Crystal & Symmetry & System & Method & Remark & Result \\
\hline
tetragonal SnLiP & P4/nmm, tetragonal & - & r²SCAN+D3(BJ) & - & D(E) averaged from about 0.2 eV below to about 0.2 eV above E$_F$ 0.428 states/eV per atom \\
hcp Y & P63/mmc & - & DFT (r2SCAN) & doubtful & D(E) averaged from about 0.2 eV below to about 0.2 eV above E$_F$ 1.863 states/eV per atom \\
MAX-phase Ti$_2$CGe & - & +3% (0001) biaxial strain & DFT-PBEsol & - & D(E) averaged from about 0.2 eV below to about 0.2 eV above E$_F$ 0.418 states/eV per atom; elastic strain energy 22.93 meV/atom; average of the two in-plane principal stresses (tension taken as positive) 9.135 GPa \\
cubic K & Im$\bar{3}$m, cubic & 2 GPa & DFT-PBE & - & D(E) averaged from about 0.2 eV below to about 0.2 eV above E$_F$ 0.676 states/eV per atom; avg. Fermi velocity v$_F$ 8.238 10⁵ m/s \\